Simulation summary

At the DFT (LDA) level, the FeZn2 (110) surface [I4/mmm, No. 139] (film thickness 7.3 Å) shows a N(E) within ~0.2 eV of EF of 0.497 states/eV per atom and a maximum site-projected spin moment of 2.653 Bohr magnetons.

At the r2SCAN+rVV10 level, the (110) surface of Y2ScAg [P4/mmm] (9.9 Å film) shows an E_vac − EF of 3.04 eV.

According to hybrid DFT (HSE06), InGa2AlP4 [P-42m, No. 111] has a calculated band-gap energy of 2.24 eV.

At the DFT (r2SCAN) level, Ba3HfTiMnO9 [P3m1, No. 156] shows a magnetization M of 0.20 μB/atom.

At the DFT (r2SCAN) level, a Sb-for-Bi substitution (Sb_Bi) in Sc4BiTe2Se [P2/m, No. 10] (1 out of 4) shows a N(E) within ~0.4 eV of EF of 0.576 states/eV per atom.

At the HISS level, the Sc2Co3Si (10-10) surface [P6_3/mmc, No. 194] (film thickness 4.3 Å) (remark: doubtful: it includes the strain energy of another functional's geometry) shows an E_surf of 0.70 J m-2.

At the hybrid DFT (HSE06) level, Li4Bi4SeS3 [Cm, No. 8] (remark: doubtful: it includes the strain energy of another functional's geometry) shows an energy relative to the composition-weighted average of LiBiS and LiBiSe in their P21/m forms of 1.052 meV per atom.

According to hybrid DFT (HSE06), a Bi-for-Cu substitution (Bi_Cu) in wurtzite-stannite Cu2HgSiSe4 (1 out of 8) has a calculated largest energy gap near the Fermi level of 0.875 eV and a calculated electronic gap between occupied and empty levels of 0.170 eV.

According to DFT (PBEsol), Co2PdNi2 [R3m] has a K0 of 225 GPa.

According to rVV10, TaV3Te8 [P-6m2] has a lattice parameter a of 3.695 Å and a c of 27.20 Å.

According to N12, the RhGa3 (100) surface [P4_2/mnm, No. 136] (film thickness 16.2 Å) has an E_vac − EF of 4.21 eV.

At the DFT (r2SCAN) level, a neutral Cu-on-Co antisite (Cu_Co) in Co3Cu3S8 [R-3m, No. 166] (28-atom supercell) shows an average outward displacement of the defect's nearest neighbors of 0.082 Å and a maximum displacement of a host atom from its unrelaxed position of 0.104 Å.